Relaxed structures from a DFT study of Mn at the coincidence interface of Ir(111) with Si-terminated 3C-SiC(111)

They can include metastable forms and reference structures, such as a clean host or a free molecule. Learned potentials proposed many of the starting structures, and made any amorphous part.

A periodic cell (C36Ir71MnSi36, net moment 3.3 μB), relaxed in r2SCAN with the first 30 atoms held:
144
Lattice="8.1561 4.7089 0 -8.1561 4.7089 0 0 0 23.4848" pbc="T T T"
Si -2.705 1.571 20.454
Si -0.006 3.128 20.454
Si -2.704 4.687 20.454
Si 2.733 4.686 20.454
Si -5.423 6.28 20.454
Si 0.014 6.28 20.454
Si -2.725 7.837 20.454
Si 2.712 7.837 20.454
Si 0.015 9.395 20.454
C -1.805 3.129 20.968
C 3.632 3.129 20.968
C 0.914 7.838 20.968
C 0.914 1.559 21.086
C -4.524 4.698 21.055
C 0.914 4.698 21.055
C 6.351 4.698 21.055
C -1.805 6.268 21.086
C 3.632 6.268 21.086
Ir -0.452 0.756 23.014
Ir -4.537 3.143 23.014
Ir 0.901 3.143 23.014
Ir -5.864 5.487 23.014
Ir -3.17 5.465 23.014
Ir -0.427 5.487 23.014
Ir 2.267 5.465 23.014
Ir 5.011 5.487 23.014
Ir -1.818 7.852 23.014
Ir -1.805 3.129 23.057
Ir 3.632 3.129 23.057
Ir 0.914 7.838 23.057
Ir -3.171 2.336 1.744
Ir -0.434 2.341 1.747
Ir 2.266 2.334 1.746
Ir -7.249 4.711 1.747
Ir -4.524 4.697 1.681
Ir -1.812 4.709 1.745
Ir 0.912 4.698 1.681
Ir 3.627 4.71 1.745
Ir 6.349 4.696 1.681
Ir -0.451 7.044 1.744
Ir 2.283 7.05 1.745
Ir -3.154 7.051 1.746
Ir -1.802 1.555 3.935
Ir -5.88 3.919 3.934
Ir -0.443 3.918 3.934
Ir 2.268 3.914 3.935
Ir 4.988 3.915 3.949
Ir -4.521 6.264 3.936
Ir -0.45 8.623 3.936
Ir 0.913 1.559 3.975
Ir -3.163 3.91 3.95
Ir -1.805 6.268 3.967
Ir 0.916 6.271 3.95
Ir 3.632 6.268 3.966
Ir -0.452 0.782 6.166
Ir -4.519 3.131 6.161
Ir -1.81 3.133 6.188
Ir 0.926 3.132 6.166
Ir 3.639 3.135 6.187
Ir -5.884 5.475 6.166
Ir -3.172 5.498 6.162
Ir -0.452 5.471 6.162
Ir 2.271 5.486 6.162
Ir 4.994 5.482 6.162
Ir -1.787 7.838 6.162
Ir 0.916 7.832 6.188
Ir -3.172 2.35 8.389
Ir -0.433 2.338 8.389
Ir 2.263 2.339 8.389
Ir -7.239 4.712 8.388
Ir -4.529 4.708 8.382
Ir -1.797 4.701 8.392
Ir 0.912 4.69 8.382
Ir 3.642 4.705 8.388
Ir 6.363 4.702 8.382
Ir -3.165 7.048 8.393
Ir 2.275 7.043 8.388
Ir -0.448 7.059 8.393
Ir -1.867 1.555 10.588
Ir -5.844 3.862 10.588
Ir -0.399 3.851 10.595
Ir 5.022 3.864 10.604
Ir -3.134 3.967 10.605
Ir 2.299 3.973 10.588
Ir -4.6 6.261 10.596
Ir -1.803 6.27 10.595
Ir 0.856 6.269 10.605
Ir 3.635 6.268 10.6
Ir -0.412 8.694 10.594
Mn 0.915 1.56 10.717
Si -2.63 1.558 12.885
Si -5.468 3.199 12.885
Si -0.032 3.205 12.887
Si 5.408 3.197 12.89
Si -2.751 4.632 12.89
Si 2.685 4.63 12.885
Si -5.344 6.265 12.887
Si 0.086 6.266 12.89
Si -0.037 9.335 12.886
C 0.914 1.559 13.402
C -1.804 6.268 13.411
C 3.633 6.268 13.408
C -1.805 3.13 13.593
C 3.634 3.129 13.593
C -4.522 4.698 13.601
C 0.914 4.7 13.601
C 6.35 4.698 13.6
C 0.913 7.837 13.593
Si 0.914 1.559 15.38
Si -1.805 3.129 15.449
Si 3.633 3.13 15.449
Si -1.805 6.268 15.394
Si 3.633 6.268 15.392
Si 0.915 7.838 15.449
Si -4.523 4.698 15.455
Si 0.915 4.699 15.455
Si 6.351 4.699 15.454
C -0.889 1.562 16.046
C -3.619 3.119 16.049
C 1.818 3.119 16.046
C -6.343 4.706 16.047
C -0.905 4.705 16.049
C 4.532 4.705 16.049
C -3.608 6.271 16.049
C 1.83 6.271 16.049
C -0.901 7.829 16.049
Si -0.892 1.561 17.936
Si -3.619 3.122 17.939
Si 1.818 3.122 17.936
Si -6.341 4.704 17.936
Si -0.903 4.703 17.939
Si 4.534 4.704 17.939
Si -3.611 6.27 17.939
Si 1.827 6.27 17.939
Si -0.901 7.831 17.939
C -5.421 3.131 18.553
C 0.017 3.13 18.553
C -2.717 4.706 18.553
C 2.72 4.705 18.553
C -5.433 6.259 18.553
C 0.004 6.259 18.553
C 5.442 6.259 18.553
C -2.702 7.839 18.553
C 0.002 9.415 18.553

A periodic cell (C36Ir71MnSi36, net moment 2.8 μB), relaxed in r2SCAN with the first 30 atoms held:
144
Lattice="8.1561 4.7089 0 -8.1561 4.7089 0 0 0 23.4848" pbc="T T T"
Si -2.705 1.571 20.454
Si -0.006 3.128 20.454
Si -2.704 4.687 20.454
Si 2.733 4.686 20.454
Si -5.423 6.28 20.454
Si 0.014 6.28 20.454
Si -2.725 7.837 20.454
Si 2.712 7.837 20.454
Si 0.015 9.395 20.454
C -1.805 3.129 20.968
C 3.632 3.129 20.968
C 0.914 7.838 20.968
C 0.914 1.559 21.086
C -4.524 4.698 21.055
C 0.914 4.698 21.055
C 6.351 4.698 21.055
C -1.805 6.268 21.086
C 3.632 6.268 21.086
Ir -0.452 0.756 23.014
Ir -4.537 3.143 23.014
Ir 0.901 3.143 23.014
Ir -5.864 5.487 23.014
Ir -3.17 5.465 23.014
Ir -0.427 5.487 23.014
Ir 2.267 5.465 23.014
Ir 5.011 5.487 23.014
Ir -1.818 7.852 23.014
Ir -1.805 3.129 23.057
Ir 3.632 3.129 23.057
Ir 0.914 7.838 23.057
Ir -3.172 2.337 1.744
Ir -0.434 2.342 1.745
Ir 2.268 2.335 1.75
Ir -7.249 4.71 1.746
Ir -4.526 4.697 1.677
Ir -1.812 4.711 1.749
Ir 0.911 4.698 1.676
Ir 3.625 4.71 1.746
Ir 6.348 4.7 1.685
Ir -0.453 7.045 1.744
Ir -3.153 7.052 1.745
Ir 2.28 7.05 1.754
Ir -1.803 1.556 3.938
Ir -5.879 3.922 3.939
Ir -3.167 3.916 3.941
Ir -0.445 3.919 3.938
Ir 2.267 3.917 3.941
Ir 4.992 3.915 3.94
Ir -4.526 6.269 3.934
Ir 0.918 6.268 3.936
Ir -0.449 8.622 3.942
Ir 0.91 1.561 3.972
Ir -1.807 6.268 3.97
Ir 3.635 6.269 3.972
Ir -0.456 0.784 6.168
Ir -4.507 3.135 6.168
Ir -1.803 3.138 6.203
Ir 0.919 3.136 6.168
Ir 3.631 3.129 6.201
Ir -5.884 5.479 6.165
Ir -3.164 5.489 6.172
Ir -0.451 5.475 6.163
Ir 2.265 5.495 6.167
Ir 4.994 5.474 6.167
Ir -1.792 7.835 6.168
Ir 0.918 7.841 6.201
Ir 2.264 2.342 8.388
Ir -3.165 2.353 8.386
Ir -0.444 2.351 8.393
Ir -7.236 4.71 8.386
Ir -4.51 4.7 8.377
Mn -1.807 4.708 8.396
Ir 0.904 4.701 8.374
Ir 3.637 4.707 8.386
Ir 6.354 4.7 8.377
Ir -3.154 7.04 8.385
Ir -0.456 7.044 8.384
Ir 2.28 7.045 8.387
Ir -1.855 1.569 10.598
Ir 0.92 1.561 10.594
Ir -5.859 3.865 10.601
Ir -0.43 3.883 10.613
Ir 5.024 3.871 10.602
Ir -3.126 3.963 10.606
Ir 2.304 3.955 10.6
Ir -1.799 6.245 10.555
Ir -4.561 6.261 10.595
Ir 0.854 6.265 10.595
Ir 3.634 6.268 10.584
Ir -0.419 8.671 10.6
Si -2.634 1.557 12.884
Si -5.466 3.195 12.884
Si -0.03 3.189 12.89
Si 5.412 3.193 12.884
Si -2.747 4.638 12.888
Si 2.688 4.632 12.882
Si -5.349 6.265 12.879
Si 0.08 6.266 12.885
Si -0.032 9.34 12.884
C 0.916 1.557 13.405
C -1.804 6.27 13.421
C 3.633 6.267 13.408
C -1.805 3.128 13.591
C 3.634 3.128 13.587
C -4.522 4.697 13.594
C 0.913 4.696 13.59
C 6.352 4.699 13.595
C 0.915 7.836 13.588
Si 0.915 1.558 15.391
Si -1.804 3.128 15.448
Si 3.634 3.128 15.445
Si 0.913 4.697 15.45
Si -1.804 6.268 15.392
Si 3.633 6.267 15.389
Si 0.914 7.837 15.446
Si -4.523 4.698 15.45
Si 6.352 4.698 15.451
C -0.889 1.561 16.047
C -3.619 3.119 16.047
C 1.818 3.119 16.045
C -6.342 4.704 16.046
C -0.905 4.704 16.048
C 4.533 4.704 16.046
C -3.609 6.27 16.047
C 1.829 6.269 16.045
C -0.9 7.829 16.048
Si -0.892 1.56 17.938
Si -3.619 3.122 17.937
Si 1.819 3.122 17.937
Si -6.34 4.703 17.937
Si -0.903 4.703 17.938
Si 4.534 4.703 17.937
Si -3.611 6.269 17.937
Si 1.826 6.269 17.936
Si -0.9 7.831 17.938
C -5.421 3.129 18.552
C 0.017 3.13 18.553
C -2.717 4.705 18.552
C 2.72 4.705 18.552
C -5.433 6.259 18.552
C 0.004 6.259 18.553
C 5.442 6.259 18.552
C -2.702 7.839 18.552
C 0.002 9.414 18.553

A periodic cell (C36Ir71MnSi36, net moment 2.6 μB), relaxed in r2SCAN with the first 30 atoms held:
144
Lattice="8.1561 4.7089 0 -8.1561 4.7089 0 0 0 23.4848" pbc="T T T"
Si -2.705 1.571 20.454
Si -0.006 3.128 20.454
Si -2.704 4.687 20.454
Si 2.733 4.686 20.454
Si -5.423 6.28 20.454
Si 0.014 6.28 20.454
Si -2.725 7.837 20.454
Si 2.712 7.837 20.454
Si 0.015 9.395 20.454
C -1.805 3.129 20.968
C 3.632 3.129 20.968
C 0.914 7.838 20.968
C 0.914 1.559 21.086
C -4.524 4.698 21.055
C 0.914 4.698 21.055
C 6.351 4.698 21.055
C -1.805 6.268 21.086
C 3.632 6.268 21.086
Ir -0.452 0.756 23.014
Ir -4.537 3.143 23.014
Ir 0.901 3.143 23.014
Ir -5.864 5.487 23.014
Ir -3.17 5.465 23.014
Ir -0.427 5.487 23.014
Ir 2.267 5.465 23.014
Ir 5.011 5.487 23.014
Ir -1.818 7.852 23.014
Ir -1.805 3.129 23.057
Ir 3.632 3.129 23.057
Ir 0.914 7.838 23.057
Ir -0.435 2.342 1.745
Ir 2.267 2.335 1.744
Ir -4.526 4.697 1.678
Ir -1.812 4.71 1.744
Ir 0.911 4.697 1.683
Ir 3.626 4.71 1.744
Ir 6.349 4.697 1.678
Ir -0.452 7.044 1.744
Ir 2.284 7.051 1.745
Ir -3.172 2.334 1.751
Ir -7.249 4.712 1.752
Ir -3.152 7.049 1.752
Ir -1.799 1.556 3.941
Ir -5.879 3.915 3.94
Ir -3.166 3.917 3.941
Ir -0.443 3.918 3.941
Ir 2.269 3.915 3.942
Ir 4.993 3.921 3.94
Ir -4.525 6.265 3.941
Ir 0.916 6.265 3.942
Ir -0.451 8.62 3.941
Ir 0.913 1.558 3.965
Ir -1.806 6.269 3.965
Ir 3.633 6.269 3.965
Ir -0.449 0.782 6.165
Ir -4.51 3.128 6.165
Ir -1.798 3.133 6.205
Ir 0.924 3.135 6.169
Ir 3.628 3.134 6.205
Ir -5.888 5.475 6.165
Ir -3.169 5.495 6.165
Ir -0.443 5.476 6.169
Ir 2.264 5.488 6.17
Ir 4.99 5.479 6.165
Ir -1.796 7.838 6.165
Ir 0.915 7.832 6.205
Ir -3.171 2.344 8.387
Ir -0.434 2.352 8.387
Ir 2.262 2.354 8.384
Ir -7.237 4.708 8.386
Ir -4.522 4.7 8.374
Ir -1.788 4.708 8.382
Mn 0.916 4.7 8.398
Ir 3.624 4.705 8.388
Ir 6.353 4.7 8.372
Ir -3.157 7.048 8.386
Ir -0.442 7.042 8.389
Ir 2.274 7.039 8.383
Ir -1.862 1.555 10.6
Ir 0.914 1.573 10.581
Ir -5.856 3.875 10.6
Ir -0.406 3.881 10.603
Ir 5.027 3.866 10.599
Ir -3.142 3.958 10.6
Ir 2.283 3.966 10.603
Ir -4.57 6.266 10.599
Ir -1.792 6.263 10.581
Ir 0.868 6.251 10.604
Ir 3.622 6.262 10.582
Ir -0.42 8.678 10.599
Si -2.634 1.558 12.883
Si -5.463 3.196 12.882
Si -0.02 3.19 12.887
Si 5.408 3.196 12.884
Si -2.752 4.635 12.882
Si 2.687 4.644 12.887
Si -5.354 6.264 12.881
Si 0.075 6.262 12.886
Si -0.032 9.342 12.883
C 0.916 1.555 13.415
C -1.809 6.268 13.415
C 3.635 6.272 13.415
C -1.8 3.13 13.581
C 3.63 3.133 13.581
C -4.523 4.699 13.595
C 0.914 4.698 13.598
C 6.351 4.698 13.595
C 0.913 7.833 13.581
Si 0.914 1.558 15.392
Si -1.802 3.13 15.443
Si 3.631 3.13 15.442
Si -1.806 6.269 15.392
Si 3.634 6.269 15.392
Si 0.914 7.836 15.443
Si -4.523 4.699 15.45
Si 0.914 4.699 15.454
Si 6.351 4.698 15.45
C -0.89 1.562 16.046
C -3.617 3.121 16.045
C 1.818 3.119 16.047
C -6.343 4.703 16.045
C -0.905 4.705 16.047
C 4.532 4.705 16.046
C -3.61 6.272 16.045
C 1.829 6.271 16.047
C -0.9 7.829 16.046
Si -0.893 1.561 17.937
Si -3.618 3.123 17.937
Si 1.818 3.122 17.937
Si -6.341 4.702 17.936
Si -0.904 4.703 17.937
Si 4.534 4.703 17.937
Si -3.612 6.271 17.936
Si 1.827 6.27 17.937
Si -0.9 7.832 17.937
C -5.42 3.13 18.552
C 0.017 3.13 18.552
C -2.717 4.707 18.552
C 2.72 4.706 18.552
C -5.434 6.259 18.552
C 0.004 6.259 18.552
C 5.441 6.259 18.552
C -2.702 7.839 18.552
C 0.002 9.415 18.552

A periodic cell (C36Ir71MnSi36, net moment 3.2 μB), relaxed in r2SCAN with the first 30 atoms held:
144
Lattice="8.1561 4.7089 0 -8.1561 4.7089 0 0 0 23.4848" pbc="T T T"
Si -2.705 1.571 20.454
Si -0.006 3.128 20.454
Si -2.704 4.687 20.454
Si 2.733 4.686 20.454
Si -5.423 6.28 20.454
Si 0.014 6.28 20.454
Si -2.725 7.837 20.454
Si 2.712 7.837 20.454
Si 0.015 9.395 20.454
C -1.805 3.129 20.968
C 3.632 3.129 20.968
C 0.914 7.838 20.968
C 0.914 1.559 21.086
C -4.524 4.698 21.055
C 0.914 4.698 21.055
C 6.351 4.698 21.055
C -1.805 6.268 21.086
C 3.632 6.268 21.086
Ir -0.452 0.756 23.014
Ir -4.537 3.143 23.014
Ir 0.901 3.143 23.014
Ir -5.864 5.487 23.014
Ir -3.17 5.465 23.014
Ir -0.427 5.487 23.014
Ir 2.267 5.465 23.014
Ir 5.011 5.487 23.014
Ir -1.818 7.852 23.014
Ir -1.805 3.129 23.057
Ir 3.632 3.129 23.057
Ir 0.914 7.838 23.057
Ir -3.178 2.346 1.747
Ir 2.259 2.347 1.746
Ir -0.442 2.355 1.748
Ir -7.257 4.722 1.744
Ir -4.532 4.707 1.678
Ir -1.819 4.721 1.747
Ir 0.904 4.709 1.679
Ir 3.619 4.722 1.746
Ir 6.342 4.707 1.678
Ir -3.162 7.063 1.748
Ir -0.459 7.058 1.748
Ir 2.276 7.062 1.748
Ir -1.818 1.581 3.937
Ir -5.896 3.942 3.933
Ir -3.182 3.937 3.94
Ir -0.458 3.942 3.943
Ir 2.254 3.938 3.938
Ir 4.975 3.939 3.94
Ir -4.536 6.289 3.943
Ir 0.901 6.294 3.947
Ir -0.465 8.65 3.943
Ir 0.899 1.584 3.969
Ir -1.821 6.292 3.968
Ir 3.617 6.291 3.973
Ir -0.472 0.808 6.156
Ir -4.532 3.168 6.159
Ir -1.82 3.158 6.205
Ir 0.903 3.164 6.17
Ir 3.609 3.162 6.206
Ir -5.91 5.508 6.162
Ir -3.193 5.525 6.161
Ir -0.471 5.507 6.164
Ir 2.254 5.523 6.155
Ir 4.976 5.509 6.162
Ir -1.815 7.868 6.161
Ir 0.898 7.868 6.199
Ir -3.198 2.394 8.393
Ir -0.452 2.386 8.408
Ir 2.224 2.385 8.406
Ir -1.822 4.746 8.387
Ir 0.886 4.745 8.374
Ir 6.334 4.739 8.367
Ir -7.266 4.753 8.398
Ir -4.559 4.754 8.371
Ir 3.614 4.755 8.384
Ir -3.192 7.092 8.392
Ir -0.478 7.099 8.392
Ir 2.256 7.089 8.385
Ir -1.903 1.591 10.581
Ir -5.885 3.921 10.609
Ir 4.986 3.935 10.617
Ir -3.165 4.009 10.589
Mn -0.5 3.991 10.559
Ir 2.293 4.003 10.581
Ir -4.622 6.303 10.607
Ir -1.84 6.337 10.587
Ir 0.824 6.318 10.587
Ir 3.589 6.333 10.586
Ir -0.442 8.729 10.601
Ir 0.804 1.753 10.731
Si -2.614 1.509 12.871
Si 0.078 3.025 12.941
Si -5.441 3.157 12.876
Si 5.43 3.167 12.877
Si -2.715 4.598 12.873
Si 2.726 4.595 12.87
Si -5.313 6.209 12.901
Si 0.1 6.218 12.873
Si 0.003 9.284 12.895
C -1.782 6.232 13.411
C 3.659 6.229 13.416
C 0.981 1.451 13.493
C -1.742 3.081 13.55
C 3.656 3.09 13.59
C -4.481 4.646 13.601
C 0.933 4.624 13.558
C 6.38 4.662 13.596
C 0.941 7.778 13.591
Si 0.948 1.506 15.432
Si -1.77 3.096 15.432
Si 3.654 3.098 15.447
Si 0.93 4.655 15.438
Si -1.787 6.241 15.388
Si 3.654 6.235 15.386
Si 0.935 7.797 15.448
Si -4.495 4.661 15.455
Si 6.372 4.667 15.452
C -3.588 3.085 16.038
C -0.885 4.676 16.038
C 4.552 4.675 16.047
C -3.59 6.241 16.047
C 1.847 6.229 16.038
C -0.881 7.8 16.047
C -0.867 1.53 16.05
C 1.838 3.087 16.051
C -6.313 4.657 16.063
Si -0.881 1.542 17.941
Si -3.601 3.102 17.934
Si 1.831 3.105 17.941
Si -6.324 4.677 17.947
Si -0.891 4.685 17.934
Si 4.546 4.685 17.937
Si 1.837 6.245 17.933
Si -3.599 6.252 17.938
Si -0.889 7.813 17.938
C -2.706 4.689 18.549
C 0.027 3.115 18.552
C 2.731 4.689 18.553
C -5.423 6.242 18.553
C 0.014 6.242 18.55
C 5.452 6.242 18.553
C -2.692 7.823 18.552
C 2.75 7.816 18.551
C 0.013 9.398 18.553

A slab (C36Ir71MnSi36, net moment 12 μB), relaxed in r2SCAN with the first 30 atoms held:
144
Lattice="8.1561 4.7089 0 -8.1561 4.7089 0 0 0 34.1" pbc="T T F"
Si -2.704 1.57 14.015
Si -0.006 3.127 14.015
Si -2.704 4.686 14.015
Si 2.734 4.686 14.015
Si -5.423 6.279 14.015
Si 0.014 6.279 14.015
Si -2.725 7.836 14.015
Si 2.713 7.836 14.015
Si 0.015 9.395 14.015
C -1.805 3.128 14.529
C 3.633 3.128 14.529
C 0.914 7.837 14.529
C 0.914 1.558 14.646
C -4.523 4.697 14.616
C 0.914 4.697 14.616
C 6.351 4.697 14.616
C -1.805 6.267 14.646
C 3.633 6.267 14.646
Ir -0.451 0.755 16.574
Ir -4.536 3.142 16.574
Ir -1.805 3.128 16.617
Ir 0.901 3.142 16.574
Ir 3.633 3.128 16.617
Ir -5.864 5.487 16.574
Ir -3.17 5.464 16.574
Ir -0.426 5.486 16.574
Ir 2.267 5.464 16.574
Ir 5.011 5.486 16.574
Ir 0.914 7.837 16.617
Ir -1.818 7.851 16.574
Si 0.009 3.128 6.496
Si -2.711 4.698 6.496
Si 2.726 4.698 6.496
Si -5.43 6.267 6.496
Si 0.007 6.266 6.496
Si 5.445 6.266 6.496
Si -2.71 7.837 6.496
Si 2.727 7.837 6.496
Si 0.008 9.407 6.496
C 0.914 1.558 7.087
C -1.805 3.128 7.083
C 3.633 3.128 7.083
C -4.523 4.697 7.087
C 0.914 4.698 7.087
C 6.351 4.697 7.087
C -1.805 6.267 7.087
C 3.633 6.267 7.087
C 0.914 7.837 7.083
Si 0.914 1.558 8.994
Si -1.805 3.128 8.99
Si 3.633 3.128 8.99
Si -4.523 4.697 8.994
Si 0.914 4.698 8.994
Si 6.351 4.697 8.994
Si -1.805 6.267 8.994
Si 3.633 6.267 8.994
Si 0.914 7.837 8.99
C -0.9 1.56 9.598
C -3.614 3.128 9.598
C 1.823 3.128 9.598
C -6.337 4.695 9.598
C -0.9 4.695 9.598
C 4.538 4.695 9.598
C -3.619 6.269 9.598
C 1.819 6.269 9.598
C -0.896 7.837 9.598
Si -0.9 1.56 11.5
Si -3.615 3.128 11.5
Si 1.822 3.128 11.5
Si -6.337 4.696 11.5
Si -0.899 4.696 11.5
Si 4.538 4.696 11.5
Si -3.619 6.269 11.5
Si 1.819 6.269 11.5
Si -0.897 7.837 11.5
C 0.018 3.127 12.105
C -8.152 4.707 12.104
C -2.715 4.707 12.104
C 2.722 4.707 12.104
C -5.436 6.259 12.104
C 0.001 6.259 12.104
C 5.439 6.259 12.104
C -2.701 7.836 12.104
C 2.737 7.835 12.104
Ir -4.527 4.695 18.723
Ir 0.911 4.695 18.724
Ir 6.348 4.701 18.731
Ir -3.176 2.334 18.787
Ir -0.432 2.339 18.789
Ir 2.267 2.332 18.797
Ir -7.248 4.71 18.791
Ir -1.811 4.711 18.793
Ir 3.626 4.71 18.791
Ir -3.153 7.047 18.789
Ir -0.456 7.043 18.788
Ir 2.28 7.046 18.797
Ir -1.806 1.553 20.977
Ir 0.91 1.56 21.019
Ir -5.88 3.915 20.984
Ir -3.163 3.914 20.984
Ir -0.445 3.915 20.983
Ir 2.271 3.915 20.985
Ir 4.994 3.911 20.984
Ir -4.526 6.267 20.98
Ir -1.805 6.265 21.018
Ir 0.914 6.267 20.98
Ir 3.635 6.268 21.019
Ir -0.446 8.62 20.985
Ir -0.448 0.774 23.225
Ir -4.512 3.134 23.228
Ir -1.805 3.129 23.223
Ir 0.907 3.134 23.227
Ir 3.632 3.129 23.229
Ir -5.885 5.482 23.225
Ir -3.167 5.485 23.22
Ir -0.446 5.482 23.221
Ir 2.273 5.484 23.225
Ir 4.991 5.48 23.225
Ir -1.803 7.827 23.227
Ir 0.915 7.838 23.229
Ir 2.271 2.346 25.425
Ir -3.153 2.36 25.432
Ir -0.457 2.362 25.434
Ir -7.243 4.699 25.429
Ir -4.504 4.7 25.428
Mn -1.804 4.697 25.435
Ir 0.896 4.7 25.429
Ir 3.633 4.697 25.429
Ir 6.352 4.695 25.422
Ir -3.156 7.034 25.434
Ir -0.452 7.036 25.432
Ir 2.276 7.055 25.428
Ir -1.806 1.57 27.59
Ir 0.914 1.555 27.592
Ir -5.883 3.918 27.591
Ir -3.15 3.921 27.592
Ir -0.457 3.922 27.592
Ir 2.276 3.919 27.593
Ir 4.99 3.914 27.59
Ir -4.514 6.261 27.59
Ir -1.804 6.254 27.593
Ir 0.904 6.262 27.591
Ir 3.636 6.264 27.593
Ir -0.44 8.623 27.592

A slab (C36Ir71MnSi36, net moment 11.4 μB), relaxed in r2SCAN with the first 30 atoms held:
144
Lattice="8.1561 4.7089 0 -8.1561 4.7089 0 0 0 34.1" pbc="T T F"
Si -2.704 1.57 14.015
Si -0.006 3.127 14.015
Si -2.704 4.686 14.015
Si 2.734 4.686 14.015
Si -5.423 6.279 14.015
Si 0.014 6.279 14.015
Si -2.725 7.836 14.015
Si 2.713 7.836 14.015
Si 0.015 9.395 14.015
C -1.805 3.128 14.529
C 3.633 3.128 14.529
C 0.914 7.837 14.529
C 0.914 1.558 14.646
C -4.523 4.697 14.616
C 0.914 4.697 14.616
C 6.351 4.697 14.616
C -1.805 6.267 14.646
C 3.633 6.267 14.646
Ir -0.451 0.755 16.574
Ir -4.536 3.142 16.574
Ir -1.805 3.128 16.617
Ir 0.901 3.142 16.574
Ir 3.633 3.128 16.617
Ir -5.864 5.487 16.574
Ir -3.17 5.464 16.574
Ir -0.426 5.486 16.574
Ir 2.267 5.464 16.574
Ir 5.011 5.486 16.574
Ir 0.914 7.837 16.617
Ir -1.818 7.851 16.574
Si 0.008 3.128 6.496
Si -2.711 4.698 6.496
Si 2.726 4.698 6.496
Si -5.43 6.267 6.496
Si 0.007 6.267 6.496
Si 5.445 6.267 6.496
Si -2.71 7.837 6.496
Si 2.727 7.837 6.496
Si 0.007 9.407 6.496
C 0.914 1.558 7.087
C -1.805 3.128 7.083
C 3.633 3.128 7.083
C -4.523 4.698 7.087
C 0.914 4.698 7.087
C 6.351 4.698 7.087
C -1.805 6.267 7.087
C 3.633 6.267 7.087
C 0.914 7.837 7.083
Si 0.914 1.558 8.994
Si -1.805 3.128 8.99
Si 3.633 3.128 8.99
Si -4.523 4.698 8.994
Si 0.914 4.698 8.994
Si 6.351 4.698 8.994
Si -1.805 6.267 8.994
Si 3.633 6.267 8.994
Si 0.914 7.837 8.99
C -0.9 1.561 9.598
C -3.614 3.128 9.598
C 1.823 3.128 9.598
C -6.337 4.695 9.598
C -0.9 4.695 9.598
C 4.538 4.695 9.598
C -3.619 6.269 9.598
C 1.819 6.269 9.598
C -0.896 7.837 9.598
Si -0.9 1.56 11.499
Si -3.615 3.128 11.5
Si 1.822 3.128 11.5
Si -6.337 4.696 11.5
Si -0.899 4.696 11.5
Si 4.538 4.696 11.5
Si -3.619 6.269 11.5
Si 1.819 6.269 11.5
Si -0.897 7.837 11.5
C 0.018 3.127 12.104
C -8.152 4.707 12.104
C -2.715 4.707 12.104
C 2.722 4.707 12.104
C -5.436 6.259 12.104
C 0.001 6.259 12.104
C 5.439 6.259 12.104
C -2.701 7.836 12.104
C 2.737 7.836 12.104
Ir -4.525 4.696 18.729
Ir 0.91 4.7 18.729
Ir 6.345 4.696 18.729
Ir -3.175 2.335 18.79
Ir -0.434 2.338 18.79
Ir 2.26 2.333 18.789
Ir -7.25 4.713 18.79
Ir -1.812 4.711 18.791
Ir 3.625 4.711 18.791
Ir -3.154 7.048 18.791
Ir -0.456 7.044 18.79
Ir 2.283 7.049 18.791
Ir -1.806 1.558 20.982
Ir 0.912 1.56 21.024
Ir -5.882 3.918 20.981
Ir -3.163 3.913 20.991
Ir -0.443 3.915 20.981
Ir 2.268 3.915 20.981
Ir 4.987 3.913 20.991
Ir -4.527 6.267 20.981
Ir -1.807 6.269 21.014
Ir 0.911 6.273 20.992
Ir 3.63 6.269 21.014
Ir -0.449 8.627 20.982
Ir -0.449 0.778 23.226
Ir -4.531 3.131 23.223
Ir -1.812 3.134 23.214
Ir 0.914 3.131 23.227
Ir 3.635 3.134 23.213
Ir -5.886 5.485 23.226
Ir -3.171 5.494 23.223
Ir -0.452 5.479 23.223
Ir 2.273 5.481 23.223
Ir 4.992 5.491 23.223
Ir -1.798 7.84 23.223
Ir 0.911 7.835 23.214
Ir 2.255 2.338 25.448
Ir -3.166 2.357 25.425
Ir -7.245 4.72 25.45
Ir -4.537 4.707 25.434
Ir -1.816 4.696 25.423
Ir 0.911 4.689 25.434
Ir 3.636 4.695 25.424
Ir 6.359 4.708 25.434
Ir -3.17 7.065 25.424
Ir -0.439 7.052 25.424
Ir 2.261 7.052 25.424
Ir -0.433 2.338 25.45
Ir -1.824 1.551 27.593
Ir -5.866 3.908 27.593
Ir -3.16 3.915 27.602
Ir -0.445 3.938 27.593
Ir 2.269 3.937 27.593
Ir 4.984 3.913 27.601
Ir -4.512 6.261 27.593
Ir -1.807 6.273 27.603
Ir 0.91 6.279 27.602
Ir 3.631 6.272 27.603
Ir -0.466 8.62 27.593
Mn 0.912 1.564 27.816
